Simulation summary

r2SCAN+rVV10 gives the reaction Si-O + HBr → Si-Br + H-O of one molecule with one Si-O bond in amorphous SiOC (9 at.% C, no H, modeled as Si42C10O64) (at a typical Si–O–Si linkage of 131°, breaking bond 1.67 Å, target Si bonded to 3 O and 1 C, leaving O to 2 Si) (remark: the glass is a bond-switching model) a zero-point contribution to the precursor-state energy (referenced to the gas-phase molecule and pristine glass) of 0.05 eV, a ZPE correction to the barrier measured from the separated reactants (free gas and empty glass) of 0.12 eV and a ZPE correction to ΔE_rxn (relative to the separated gas molecule and glass) of 0.16 eV. HSE06 on r2SCAN+rVV10 geometries predicts that Sr/Ta co-doped tetragonal Hf0.5Zr0.5O2 (P42/nmc) with 6.25% Sr and 12.5% Ta on the cation sites (0 GPa, Hf13Zr13Ta4Sr2O64 quasirandom supercell, single configuration) (remark: not checked against measurements; the tetragonal cell is distorted, and is tetragonal only on average) has a computed energy band gap (counting any defect levels) of 5.10 eV. r2SCAN+rVV10 predicts that antipolar orthorhombic (Pbca) ZrO2 with N on 1.56% of the anion sites and Cl on 1.56% of the anion sites (σ = 0, Zr32O62NCl supercell) (remark: not checked against measurements) has an E − E_Pca2_1 of -14.2 meV per formula unit. PBEsol on HSE06 geometries predicts that a Li-for-Al substitution neighboring a N vacancy (Li_Al–V_N) in wurtzite aluminum nitride (charge -2, spin 1/2, about Cs symmetry, nucleus: N with 4 Al at 1.88 to 1.92 Å, 1.92 Å from the atom with the most spin, mean of 2 alike) has an a_iso(¹⁴N) of 16.3 MHz, a ¹⁴N anisotropic hyperfine constant b (A∥ = a + 2b) of 1.18 MHz, a ¹⁴N NQCC of 0.12 MHz and a Voronoi spin population of the atom of 0.030 electrons. HSE06 predicts that Nb on Hf's site next to a vacancy of O in monoclinic HfO2 (space group P21/c) (charge -2, spin 1/2, on the O site with 4 Hf at a mean 2.20 Å, about C1 symmetry, nucleus: O with 3 Hf at 2.03 to 2.15 Å, 3.5 Å from the atom with the most spin) has an oxygen-17 hyperfine interaction tensor eigenvalue closest to zero of -4.88 MHz, an oxygen-17 hyperfine interaction tensor eigenvalue with the middle absolute value of -4.99 MHz, a largest-magnitude principal value of the ¹⁷O hyperfine tensor of -13.8 MHz and a core-polarization contribution to the ¹⁷O isotropic hyperfine coupling constant of 2.27 MHz. RPBE//rev-vdW-DF2 predicts that the decomposition of adsorbed Si3H8 to adsorbed SiH3SiHSiH3 and adsorbed H on silicon-terminated NiSi2(111) with 15.6 preadsorbed silicon atoms per square nanometer (simulation cell of 1.15 nm² in the surface plane) (remark: the reactant is unbound in this method, so this means little) has an activation energy from the adsorbed reactant of 0.76 eV. ωB97X-D3(BJ) predicts that the reactant complex of the gas-phase abstraction Mo((CH3)3CN)2(N(CH3)2)2 + OH → Mo((CH3)3CN)2(CH3NCH2)(N(CH3)2) + H2O (spin-1/2 state) has a length of the C–H bond that is cleaved in the reaction of 1.11 angstrom, a C-H Mayer bond order (bond broken by the reaction) of 0.91, an O-H internuclear distance for the bond formed in going from reactants to products of 2.73 angstrom and a MBO(O–H) for the bond formed during the reaction of 0.00. G0W0@ωB97X-D3(BJ)//ωB97X-D3(BJ) gives gaseous HfCl3(OAc) (name: (acetato)trichlorohafnium) (remark: not checked against measurements) an electron binding energy of occupied level 19, numbered downward from the highest with degenerate levels taken together of 25.2 eV, an electron binding energy of occupied level 20, numbered downward from the highest with degenerate levels taken together of 31.6 eV and an electron binding energy of occupied level 21, numbered downward from the highest with degenerate levels taken together of 34.7 eV. r2SCAN+rVV10 predicts that the reaction Si-O + H2 → Si-H + H-O of one molecule with one Si-O bond in SiO2 (amorphous, ordinary density, from bond switching) (bond with the minimum transition-state energy among those sampled) (remark: barely checked against measurements; the glass is a bond-switching model; probably about 0.2 eV too low, to judge by coupled cluster on molecules; the attacked bond doesn't fully break) has a reaction barrier measured from the molecule's most stable state beside the bond of 1.97 eV. HSE06 predicts that a F-for-O substitution neighboring a F-for-O substitution (F_O–F_O) in rutile titanium dioxide (q = +1, S = 1/2, approximately C1 symmetry) (remark: this charge is never the stable one) has an integrated spin density summed over all F sites of 0.00 electrons, an integrated spin density summed over all O sites of 0.04 electrons and an integrated spin density summed over all Ti sites of 0.96 electrons. PBEsol predicts that a C-for-O substitution (C_O) in β-gallium(III) oxide (threefold O site bonded to two tetrahedral Ga, defect charge -1, open shell with 1 unpaired electron) has an on-site force constant of C along the softest direction of 4.4 eV/Å², an on-site force constant of C along the intermediate principal axis of 27.6 eV/Å² and an on-site force constant of C along the stiffest direction of 30.8 eV/Å². TASK predicts that V_Ga near the HfO2/(110)-oriented GaAs interface (5.0 Å deep in GaAs at the lower interface 2, GaAs(110)/HfO2, 4 As neighbours) (remark: one site in one model; a metastable level in HSE06; the defect moves or rebonds away from this site; the same calculation in HSE06 missed its lab check) has a thermodynamic charge transition level ε(+1/0) referenced to the GaAs valence band maximum of 0.77 eV. r2SCAN gives a Ga atom (bonded to 4 O; 3.74 Å from the defect) at an O vacancy (charge 0; the missing O was bonded to 3 Ga; nearest metals Ga at 1.4 Å, Ga at 1.7 Å, Ga at 2.1 Å, Ga at 3.1 Å and Ga at 3.6 Å) in amorphous indium gallium oxide with an atomic In:Ga ratio of 1:5 (remark: not checked against measurements; a learned potential made the glass; with the core hole its sign may differ) a Ga 1s binding energy shift in the initial-state approximation, relative to the Ga mean in the pristine film of -0.16 eV and an initial-state contribution to the Ga 1s binding energy shift, referenced to the same atom with no defect present of 0.09 eV. HSE06 gives a Nb-for-Zr substitution neighboring a Si-for-Zr substitution (Nb_Zr–Si_Zr) in monoclinic zirconium dioxide (space group P21/c, monoclinic) (charge 0, spin 1/2, about C1 symmetry, nucleus: Nb with 7 O at 2.00 to 2.51 Å, part of the defect and with the most spin) (remark: transition-metal guests' couplings missed their lab check; much of the isotropic part may be the PAW potential's error; the PAW potential put a test molecule's isotropic part far off; the orbital term is left out, and may be large) a smallest-magnitude principal value of the ⁹³Nb hyperfine tensor of -66.2 MHz, an intermediate-magnitude principal value of the ⁹³Nb hyperfine tensor of -283 MHz, a principal component of A(⁹³Nb) with the largest absolute value of -428 MHz and a core contribution to the ⁹³Nb Fermi contact term of -47.5 MHz. DD-PBE0 on HSE06 geometries gives Bi at a substitutional site neighboring Zn at a substitutional site (Bi_Si–Zn_Si) in diamond cubic silicon (space group Fd-3m, cubic) (charge 0, spin 1/2, about Cs symmetry, nucleus: Si with 4 Si at 2.35 to 2.36 Å, 3.76 Å from the atom with the most spin) (remark: probably depends on the cell's size) a Voronoi spin population of the atom of 0.029 electrons. RPBE//rev-vdW-DF2 predicts that the reaction Al(CH3CH(CH2)CH3)2(Cp)* → Al(CH3CH(CH2)CH3)2* + (Cp)* on Al/Cu-terminated η2-CuAl(001) (axes b < c < a) (remark: the top lies below the separated reactants or products) has an E_TS relative to the gas-phase reactant of 0.44 eV.